First-principles data

With scalar-relativistic r2SCAN, we obtain for the Zn–Ag pair (neutral atoms, isolated) (lowest-energy electronic state found) an energy of the next electron configuration found above the lowest (0.9 Å apart) of 0.41 eV, an energy of the next electron configuration found above the lowest (1 Å apart) of 0.20 eV, an energy of the next electron configuration found above the lowest (1.1 Å apart) of 0.31 eV, an energy of the next electron configuration found above the lowest (1.2 Å apart) of 0.41 eV, an energy of the next electron configuration found above the lowest (1.3 Å apart) of 0.71 eV and an energy of the next electron configuration found above the lowest (1.4 Å apart) of 0.93 eV.

With ωB97M(2)//PBE0-D3(BJ), we obtain for the gas-phase reaction Al(CH3CH(CH2)CH3)2(acac) → Al(CH3CH(CH2)CH3)(acac) + CH3CH(CH2)CH3 (acac: acetylacetonate) (remark: not checked against measurements) a reaction enthalpy at 298 K of 321.2 kJ/mol.

Calculations on PdBi (space group P6_3/mmc) with r2SCAN with spin–orbit coupling + Boltzmann transport (remark: the same calculation in r2SCAN missed its lab check) yield a phonon-limited resistivity at 673 K (along a) of 31.7 μΩ cm, a phonon-limited resistivity at 673 K (along c) of 40.3 μΩ cm and a phonon-limited resistivity at 673 K (averaged over directions) of 34.1 μΩ cm.

Calculations on the reaction Ti(N(CH3)2)2(NH)* → Ti(N(CH3)2)(NH)* + N(CH3)2* on N/Ti-terminated TiN(100) with rev-vdW-DF2 (remark: this method missed its lab check) yield an activation barrier from the adsorbed reactant of 1.84 eV.

With r2SCAN + T-matrix and Boltzmann transport, we obtain for a Se substitutional on C in 3C-SiC (defects of charge +2 at 1 × 10²⁰ cm⁻³, no scattering by free electrons or holes) (remark: this method missed its lab check on dopants that give free carriers; the defect's scattering is probably a little low; may not be converged in the phonon mesh) a lattice thermal conductivity at 300 K (with only the defect's force-constant change) of 351 W/(m K).

With PBEsol on rescaled r2SCAN geometries, we obtain for an isolated 0.75 nm thick (100) slab of RuAl (space group Pm-3m) (5 atomic layers thick, Al-terminated top and bottom, top side covered with 5.6 ordered H adatoms per nm², current in the [010] direction at 300 K) (remark: not checked against measurements) a ballistic conductance per width of 4.91 G₀/nm, a ballistic conductance per cross-sectional area of 0.511 ×10¹⁵ S/m², a ratio to the bulk's ballistic conductance per area of 0.399, a ratio to the bulk's conductivity (at the same constant relaxation time) of 0.376 and a ratio to the clean film's ballistic conductance (along the same crystal direction) of 1.00.

Calculations on an unsupported 6-cation-layer (100) slab cleaved from ferroelectric o-HfO2 (Pca21) (polar c direction, ε∥ = -3% (biaxial), both faces bare) with one-shot HSE06 on r2SCAN+rVV10 orbitals and geometries (remark: not checked against measurements) yield a surface energy (mean of both faces, relative to the equally strained crystal) of 1.6 J/m², an energy relative to the bulk monoclinic (P21/c) phase without strain of 551.0 meV per cation and an energy of the equally strained crystal that it was cut from relative to the bulk monoclinic (P21/c) phase without strain of 164.3 meV per cation.

With transition-state theory with Eckart tunneling on PW6B95-D3(BJ)//ωB97X-D3(BJ), we obtain for the homogeneous gas reaction in which NbCl5 and Al(C2H5)3 swap ligands to yield Nb(C2H5)Cl4 and Al(C2H5)2Cl (remark: not checked against measurements; in ωB97M-V at 300 °C it's limited by collisions, so only an upper bound; overstated, as the saddle lies below the reactants) a log10 of the rate constant in cm³ molecule⁻¹ s⁻¹ (100 °C, high-pressure limit) of -9.6, a log10 of the rate constant in cm³ molecule⁻¹ s⁻¹ (200 °C, high-pressure limit) of -9.6, a log10 of the rate constant in cm³ molecule⁻¹ s⁻¹ (300 °C, high-pressure limit) of -9.6 and a log10 of the rate constant in cm³ molecule⁻¹ s⁻¹ (400 °C, high-pressure limit) of -9.9.

With r2SCAN+rVV10 with spin–orbit coupling, we obtain for N-site As substitutional in a freestanding hexagonal BN sheet (remark: such values missed their lab check) a transition level above valence band (0/-1) of 5.21 eV and a transition level relative to the vacuum level (0/-1) of -0.83 eV.

Calculations on tetragonal (P4mm) PbTiO3(001) sandwiched between SrO-terminated SrRuO3(001) electrodes under short-circuit conditions (17 cation planes thick, ending in TiO2, cubic perovskite SrRuO3 strained to fit the film, abrupt single-domain model, with Hf in place of all the outermost cations at its top interface, polarized toward the top interface) with r2SCAN+rVV10 (remark: not checked against measurements; sensitive to spin; a band edge is near the Fermi level in r2SCAN+rVV10, so carriers may spill into the film) yield an out-of-plane electric field in the film (negative if it opposes the polarization) of -4.6 MV/cm.

Calculations on a surface Si atom (bonded to H and 2 Si, and to Cl of the adsorbate; 0.1 Å above the adsorbate-free surface's top heavy atom) beside reacted ClF3 (split into Cl (on Si) and 3 × F (on Si)) on H–Si(100)(2×1) with one Si–H bond per dimer atom (adsorption density 0.85 nm⁻²) with r2SCAN+rVV10 (remark: other products may be lower) yield a bond length Si-H of 1.49 Å, a bond length Si-Si of 2.35 Å and a bond length Si-Cl (to the adsorbate) of 2.06 Å.

Calculations on wurtzite GaN with Sc on 8.33% of the cation sites ((0001) film at -2% biaxial strain, one quasi-random Ga44Sc4N48 cell) with DFT-r2SCAN (remark: not checked against measurements) yield a static permittivity perpendicular to c (at fixed strain) of 9.44 and a static permittivity along c (at fixed strain) of 10.80.

Calculations on SiGe:B (F-43m, [B] = 1.5×10²¹ cm⁻³, 6.25% of the Si sublattice) (periodically doped ordered alloy, neutral impurities, r2SCAN cell parameters from before doping, excluding SOC) with HSE06 on r2SCAN geometries (remark: this method missed its lab check) yield an optical effective mass (undoped host with as many holes in rigid bands) of 0.349 m_e and a unscreened plasma energy (undoped host with as many holes in rigid bands) of 2.41 eV.

With rev-vdW-DF2, we obtain for the NiAl(100) slab with one Ge atom substituted at the Ni site 1.4 Å below its Al-terminated surface (remark: metastable, as the impurity lies over 1 eV lower away from the site) a height of Ge above the clean surface's top atoms of -1.46 Å, a displacement of Ge from the lattice site of 0.13 Å, a distance from Ge to the nearest Al of 2.57 Å, a distance from Ge to the nearest Ni of 2.67 Å, a Bader charge of Ge of -1.44 e and a largest displacement of a host atom of 0.27 Å.

Calculations on the reaction [C4H7O2]* + MoO2Cl2 → Cl* + [C4H7O2]MoO2Cl at a full inhibitor layer of butanoic acid (bound by nPrCOOH + OH* → C4H7O2* + H2O; 3.4 per nm²), less one molecule per cell, on amorphous SiO2 surface with an OH density of 4.1 nm⁻² (1.45 nm² surface unit cell, gas-phase pressure of 10 Pa) with transition-state theory on ωB97M-V//r2SCAN+rVV10 (remark: not checked against measurements; from a constrained structure, not a true saddle; one patch of a glass that a learned potential made; the separated products may be too high; the slab has a lower form; with estimated vibrations) yield a log10 of the net rate per site in s⁻¹, ignoring competing reactions (250 °C) of -8.5, a log10 of the net rate per site in s⁻¹, ignoring competing reactions (400 °C) of -6.8 and a log10 of the net rate per site in s⁻¹, ignoring competing reactions (550 °C) of -5.7.

Calculations on gaseous CrO2 (name: chromium dioxide) with B2GP-PLYP-D3(BJ)//ωB97X-D3(BJ) (remark: not checked against measurements; spin-contaminated) yield a vertical electron affinity of 2.05 eV, an adiabatic electron affinity of 2.19 eV and an anion vertical detachment energy of 2.44 eV.